Computed values

Crystal & Space group & Case & Method & Mean lattice thermal conductivity in r2SCAN at 300 K [W/(m K)] & Lattice thermal conductivity in its worst direction at 300 K by the Boltzmann equation in r2SCAN [W/(m K)] & Ratio of the best direction's lattice thermal conductivity to the worst's at 300 K by the Boltzmann equation in r2SCAN & Mean width of the phonons, as a share of their frequency, at 300 K by the Boltzmann equation in r2SCAN [%] & Share of the lattice thermal conductivity that is tunnelling between modes at 300 K by the Boltzmann equation in r2SCAN [%] \\
\hline
tetragonal Zn₂HfO₄ & P4₁22 & temperature: 300 & Boltzmann equation in r2SCAN & 4.07 & 3.93 & 1.10 & 3.70 & 13.16 \\
rhombohedral CdGa₄As₄S & R3m & temperature: 300 & Boltzmann equation in r2SCAN & 16.03 & 9.42 & 2.05 & 0.70 & 0.69 \\